compound	space group	system	functional	remark	result
RuNbCN	Amm2	-	HSE06	-	cell volume per atom 10.4 Å3/atom
Zr2ZnN	C2/m	-	r²SCAN	-	DOS near EF (about ±0.4 eV) 0.439 states/eV per atom; highest Γ-point phonon frequency of the simulation cell 502.7 cm-1
Sn4CGe3	P-4m2	-	r²SCAN	-	E_f 0.37 eV/atom
NbNi4Ga	C2/m	under biaxial strain of -2% in the (010) plane	HSE06	doubtful: it relaxed to a cell whose proportions differ from the given one's by over 8%	computed Eg 0.00 eV
V2NbMoC3	R3m	-	SevenNet-l3i5 (machine-learned potential)	-	C44 56.00 GPa; isotropic Poisson ratio (VRH) 0.360; polycrystalline longitudinal sound velocity 6.609 km s⁻¹; polycrystalline shear wave velocity 3.091 km s⁻¹; Debye temperature from elastic constants 464.8 K
ordered FrAu3Se1.5S0.5	Cm	-	PBEsol	-	cell volume per atom 30.1 Å3/atom
Zr2VB4	Immm	under biaxial strain of -2.4% in the (001) plane	r²SCAN+rVV10	-	DOS near EF (about ±0.2 eV) 0.383 states/eV per atom; E_strain 15.93 meV/atom; average of the two in-plane principal stresses (tension taken as positive) -9.634 GPa
ordered Zn0.5Cd0.5SnPAs	C2	-	HSE06	-	density ρ 5.111 g/cm³; avg. NN distance rNN 2.487 angstrom; lattice parameter a 8.320 angstrom; b-axis length 11.72 angstrom; unit cell dimension c 5.874 angstrom; angle β between the conventional lattice vectors a and c 134.7 °